| formula | symmetry | experimental value | functional | remark | ΔEf [eV/atom] |
|---|---|---|---|---|---|
| CaSnN2 | I-42d | - | PBEsol+D3(BJ) | doubtful: it includes the strain energy of another functional's geometry | -0.66 |
| Hf2OSe | R3m | - | AM05 | doubtful: it includes the strain energy of another functional's geometry | -1.57 |
| Ca2Au2SeTeF2 | P4mm | - | vdW-DF | - | -1.95 |
| Ag3Tl2BiO6 | C2/m | - | GGA-PBEsol | - | -0.59 |
| TiPdAl intermetallic | P63/mmc | - | vdW-DF3-opt1 | - | -0.69 |
| titanium niobium carbide (TiNbC) | I41md | - | r²SCAN+SOC | - | -0.66 |
| Hf2Nb2CN3 | Cmmm | - | GGA-PBEsol | - | -1.36 |
| sodium lithium gold iodide (NaLi2AuI4) | I-42m | - | r²SCAN+SOC | - | -1.11 |
| TiNi2 intermetallic | Cmcm | - | r²SCAN | - | -0.40 |
| LuP2O4Cl | P4/mmm | - | PBEsol+D3 | doubtful: it includes the strain energy of another functional's geometry | -1.76 |
| barium strontium silicide (Ba3Sr5Si16) | Pm | - | vdW-DF3-opt1 | doubtful: it includes the strain energy of another functional's geometry | -0.36 |
| Nb2Zn intermetallic | I4/mcm | - | HSE | doubtful: it includes the strain energy of another functional's geometry | 0.05 |
| Be2Al2Si2P3N3 | P1 | - | PET-OMat-S+D3(BJ) (machine-learned potential) | - | -0.68 |
| Ga3PAs2 | Pmm2 | - | r²SCAN | - | -0.47 |
| Ru3Ni2Al5 intermetallic | P4/mmm | - | optB88-vdW | - | -0.66 |
| Al4BP5 | R3m | - | HSE | doubtful: it includes the strain energy of another functional's geometry | -0.50 |
| Sr3Ga4 | Immm | - | WC | - | -0.53 |
| cesium sodium magnesium antimonide (CsNaMg2Sb2) | P-3m1 | - | GGA-PBEsol | - | -0.51 |
| Li3VO4 | C2/m | - | HSE | - | -2.25 |
| barium phosphide | P-3m1 | Ba3P2 (phase not stated): formation enthalpy = -118 kcal/mol, or -1.02 eV/atom (298 K) | GGA-PBEsol | - | -1.02 |
| lead mercury telluride (PbHg3Te4) | P-43m | - | r²SCAN | - | -0.18 |
| NbTiS3Te | P3m1 | - | DFT-LDA | - | -1.11 |
| cesium thorium gold selenide (Cs2ThAu2Se4) | C2/m | - | r²SCAN | - | -1.25 |
| costibite cobalt antimony sulfide | - | - | HSE | doubtful: it includes the strain energy of another functional's geometry | -0.37 |